DFT-PBEsol run on KAlSe2O8 in P-3m1, at 8 GPa finished: theoretical band gap = 3.10 eV
HSE12 run on ZrCu4Cd in F-43m (remark: without LO-TO splitting) finished: top zone-centre optical mode = 298 1/cm
EAM (force field) run on Fe3Co3PdNi5 in Pmm2, external pressure of 12 GPa finished: V/N = 10.8 Å^3/atom
PBEsol+D3(BJ) run on Xe in Im-3m finished: me* = 0.37 m_e
MACE-MPA-0 (machine-learned potential) run on Sc6CSb in R-3 (remark: doubtful) finished: C44 = 38.36 GPa, Poisson's ratio (Hill) = 0.275, longitudinal wave speed cL in a polycrystal = 5.393 km s⁻¹, transverse wave speed cT in a polycrystalline solid = 3.004 km s⁻¹, Debye characteristic temperature from elastic data = 358.5 K
DFT-HSE06 run on LaGd3Cd12 in P-6m2 finished: theoretical band gap = 0.00 eV
MS2 run on CsCl-type CoAl (remark: doubtful: it includes the strain energy of another functional's geometry) finished: E_f = -0.62 eV atom⁻¹; vs expt.: formation enthalpy = -110.5 kJ/mol (cubic, 298 K)
MACE-MPA-0 (machine-learned potential) run on BaFePdP2 in F222, with the lattice vectors of BaFeNiP2 finished: incompressibility = 102 GPa